With DFT (r2SCAN), we obtain for tetragonal Ti2MoGe (space group P4/mmm, no. 123) an absolute value of the nuclear quadrupole coupling constant of molybdenum of 4.57 MHz, a maximum molybdenum nuclear quadrupole resonance (NQR) frequency of 1.37 MHz, a Vzz at the Ge nucleus of -3.35 ×10²¹ V/m², an EFG asymmetry parameter η at the Ge site of 0.00, an absolute value of the nuclear quadrupole coupling constant of germanium of 15.9 MHz and a maximum germanium nuclear quadrupole resonance (NQR) frequency of 2.64 MHz. Calculations on Cu(O2)F (space group Pmn21) with DFT (r2SCAN) yield a shear elastic modulus of 30.7 GPa, a modulus of elasticity in tension of 83.1 GPa, a transverse contraction ratio of 0.35, a crystal density of 4.62 g/cm³, a bulk modulus under hydrostatic loading of 91.3 GPa and a universal elastic anisotropy index of 2.4.